DFT results

| crystal | space group | system | method | remark | result |
|---|---|---|---|---|---|
| Ag4Hg2SSeSi2Te6 | P1, #1 | - | HSE06 hybrid DFT | - | calculated band gap Eg 0.64 eV |
| Au2Mg3Ni | P4/mmm, #123 | - | PET-OMat-S (machine-learned potential) | without LO-TO splitting | maximum zone-center phonon frequency (no LO-TO splitting) 291 1/cm |
| CaBi2HfO6 | P-6m2 | - | GGA-PBEsol | - | median photon energy hν for optical transitions 5.276 eV |
| LaAu2Cd2 | I4/mmm | on the lattice of LaAu2Zn2 | r2SCAN meta-GGA | - | C33 221.2 GPa; C44 34.14 GPa; isotropic Poisson ratio (VRH) 0.445 |
| Cu9GeIn2 | P4/mmm, #123 | - | HSE06 hybrid DFT | - | density of electronic states g(E) within roughly 0.4 eV on either side of the Fermi level 0.226 states/eV per atom |
| Cu3Pd4Sn2 | C2/m, #12 | -1% (100) biaxial strain | BLYP | - | density of electronic states g(E) within roughly 0.2 eV on either side of the Fermi level 0.280 states/eV per atom |
| CoCuTiW | Pm, #6 | - | r2SCAN meta-GGA | - | density 10.84 g/cm3; average nearest-neighbor distance 2.542 Å; lattice parameter a 5.631 Å; lattice parameter b 3.163 Å; unit-cell parameter c 6.094 Å; ∠(a, c) of the conventional cell 90.53 ° |
| NiSeO3 | Pnma | -4.5% biaxial strain in the (001) plane | TM | not the ground state | magnetic moment per atom 0.40 Bohr magnetons per atom |
| ClH2I3ScY | P3m1, #156 | - | rVV10 | - | calculated band gap Eg 1.92 eV |
| Ba2HfSSeTe2 | Immm, #71 | -0.8% (010) biaxial strain | GGA-PBEsol | doubtful: the gap is so narrow that the bands may be crossed or inverted | calculated direct gap Eg,dir 0.037 eV |
| CrMo2N2Si | P4mm, #99 | - | BEEF-vdW | - | formation energy from the elements -0.15 eV per atom |
| PSiSn2Te2 | P-4m2, #115 | - | MS1 | - | density of electronic states g(E) within roughly 0.2 eV on either side of the Fermi level 0.508 states/eV per atom |
| AuCuNiSn2 | P3m1, #156 | - | HISS | - | V/N 17.4 Å3/atom |
| GaAs5Se6Te3 | P3m1 | - | rev-vdW-DF2 | - | formation energy from the elements -0.10 eV per atom |
| Pb2S3Sn2Te | Cm, #8 | - | SevenNet-0 (machine-learned potential) | - | formation energy from the elements -0.44 eV per atom |
| C6H12N2Te4 | P-1, #2 | - | PBEsol+D3(BJ) | without LO-TO splitting | maximum zone-center phonon frequency (no LO-TO splitting) 3073 1/cm |
| Ag3AlCuTi | Amm2, #38 | - | GGA-PBEsol | - | V/N 15.3 Å3/atom |
| CFSr | C2/m, #12 | - | TASK | - | conduction-band effective mass 0.93 m_e |
| CrHf2N | P6_3/mmc, #194 | - | HSE06 hybrid DFT | not the ground state | calculated band gap Eg 0.00 eV |
| Al5As7Ga3P | R3m, #160 | P = 4.5 GPa | MVS | - | hole conductivity effective mass (directional harmonic mean) 0.357 m_e |
| Mg4PbS3Se2 | Imm2, #44 | - | HSE06 hybrid DFT | - | V/N 26.4 Å3/atom |
| Ag8Al3Ga3 | Pm, #6 | Pm ordered phase, 29% dissimilar pairs | BLYP | doubtful: it includes the strain energy of another functional's geometry | formation energy from the elements 0.06 eV per atom |
| NiAg | Pmma | - | r2SCAN meta-GGA | doubtful | bulk modulus B0 138 GPa |
| AuInS2 | Pna2_1, #33 | - | HSE06 hybrid DFT | - | onset of the high-absorption region (α ≥ 10/μm) 3.154 eV; reflectance (589 nm) 21.88 %; RI at 589 nm 2.758; optical extinction coefficient at a wavelength of 589 nm 0.000; RI at 193 nm 2.406; optical extinction coefficient at a wavelength of 193 nm 1.643 |